[DFT (r2SCAN)] Ge1 Hf2 O6 Sn1, two-dimensional structure, +1% biaxial strain in its plane: hole mass (harmonic mean over directions) = 1.365 m_e, energy relative to the unstrained cell = 2.127 meV/atom, mean in-plane stress, positive in tension = 1.547 N/m
[DFT-PBE] tetragonal Ba1 Hf2 O6 Sr1 (space group P4/mmm), +1% uniaxial strain along [010]: hole mass (harmonic mean over directions) = 1.241 m_e, energy relative to the unstrained cell = 0.995 meV/atom, uniaxial stress, positive in tension = 2.365 GPa
[DFT (LDA)] trigonal Al2 As1 In6 P7 (space group P3m1), on the lattice of Ga6Al2P7As: hole mass (harmonic mean over directions) = 0.318 m_e
[rev-vdW-DF2] tetragonal Ba1 O6 Sr1 Ti2 (space group I4mm) (remark: doubtful): hole mass (harmonic mean over directions) = 1.208 m_e
[DFT (r2SCAN)] monoclinic Cl6 Cs1 Ge2 Rb1 (space group Pm) (remark: doubtful): hole mass (harmonic mean over directions) = 2.164 m_e
[rVV10] Ruddlesden-Popper Sr2ZrO4, at 8 GPa (remark: doubtful): hole mass (harmonic mean over directions) = 1.450 m_e
[DFT-PBEsol] trigonal Ge3 N4 (space group P31c), -2% biaxial strain in the (0001) plane (remark: doubtful): hole mass (harmonic mean over directions) = 1.445 m_e
[DFT-PBE] monoclinic O8 Ti3 Zr1 (space group P2/m), -3% biaxial strain in the (100) plane: hole mass (harmonic mean over directions) = 4.375 m_e, energy relative to the unstrained cell = 19.55 meV/atom, mean in-plane stress, positive in tension = -9.082 GPa
[DFT-PBEsol] hexagonal C1 Sn1 (space group P63mc), +2% biaxial strain in the (0001) plane: hole mass (harmonic mean over directions) = 0.183 m_e, energy relative to the unstrained cell = 11.97 meV/atom, mean in-plane stress, positive in tension = 6.132 GPa
[vdW-DF-C09] PbSnSSe (space group Amm2), +0.8% uniaxial strain along [100]: hole mass (harmonic mean over directions) = 0.128 m_e, energy relative to the unstrained cell = 0.306 meV/atom, uniaxial stress, positive in tension = 0.447 GPa
[DFT-PBE] tetragonal O6 Sn1 Sr2 Zr1 (space group P4/m), +2% biaxial strain in the (001) plane: hole mass (harmonic mean over directions) = 1.191 m_e
[DFT-PBEsol] GaS, sheet: hole mass (harmonic mean over directions) = 3.321 m_e, mean in-plane Young's modulus of the sheet = 83.90 N/m